First-principles data

- rock salt zinc(II) selenide: r2SCAN+D3(BJ) N(E) within ~0.2 eV of E<sub>F</sub> 0.264 states/eV per atom, average Fermi velocity 4.315 10⁵ m/s, total energy per atom referenced to the wurtzite (B4) structure 291.5 meV per atom
- Al<sub>8</sub>CoZr<sub>2</sub> (space group P4/mmm, tetragonal): MACE-MPA-0 (machine-learned potential) bulk modulus B 121 GPa
- GeSi (space group Imm2, orthorhombic), at 0.5 gigapascals: GFN1-xTB (tight binding) V/N 24 A^3/atom
- Sr2Au (space group Pnnm), +1.2% biaxial strain in the (010) plane: HSE06 hybrid DFT V/N 43 A^3/atom
- FSSr (space group C2/m, monoclinic): SOGGA (remark: without LO-TO splitting) highest-frequency Γ mode without LO–TO splitting 513 cm⁻¹
- CaPt<sub>2</sub>TiY (space group I-4m2, tetragonal): r2SCAN meta-GGA ρλ figure of merit for c-axis transport 16.73 10⁻¹⁶ Ω m²
- AlGaP<sub>2</sub> (space group P-4m2, tetragonal), +3% axial strain in the [100] direction: GFN1-xTB (tight binding) strain energy 5.873 meV per atom, uniaxial stress (tension positive) 2.824 GPa
- CaMg2VO4 (space group Cmmm): HISS (remark: not the ground state) total magnetic moment per atom 0.4 μB per atom
- AlAs<sub>2</sub>In<sub>5</sub>P<sub>4</sub> (space group P3m1, trigonal), (0001)-plane biaxial strain: +2.4%: GFN1-xTB (tight binding) (remark: without LO-TO splitting) highest-frequency Γ mode without LO–TO splitting 398 cm⁻¹
- Hf<sub>3</sub>InN (space group Pm-3m, cubic): PET-OMat-S (machine-learned potential) (remark: without LO-TO splitting) highest-frequency Γ mode without LO–TO splitting 479 cm⁻¹
- MgPb<sub>5</sub>SSe<sub>5</sub> (space group P2/m, monoclinic), (001)-plane biaxial strain: +3%: r2SCAN meta-GGA calculated lowest direct bandgap 0.700 eV
- Cr<sub>2</sub>W (space group Fmmm, orthorhombic): revTPSS N(E) within ~0.4 eV of E<sub>F</sub> 0.703 states/eV per atom
- AlIn<sub>2</sub>N<sub>3</sub> (space group P3m1, trigonal), (0001)-plane biaxial strain: -1%: PET-MAD-S 1.6 (machine-learned potential) V/N 14 A^3/atom
- Co<sub>2</sub>CsP<sub>2</sub> (space group I4/mmm, tetragonal), -0.8% axial strain in the [001] direction: PET-OMat-S (machine-learned potential) (remark: without LO-TO splitting) highest-frequency Γ mode without LO–TO splitting 375 cm⁻¹
- wurtzite-derived Mg<sub>2</sub>N<sub>3</sub>P, under uniaxial strain of +1% in the [001] direction, other dimensions fixed: DFT-LDA calculated lowest direct bandgap 4.485 eV
- HKSe (space group I4mm, tetragonal): r2SCAN+rVV10 density ρ 2.415 g/cc, mean nearest-neighbour (NN) spacing 1.917 Å, a-axis length 4.668 Å, unit-cell edge length c 7.514 Å, average nearest-neighbor distance at the 10-coordinate K site 3.315 Å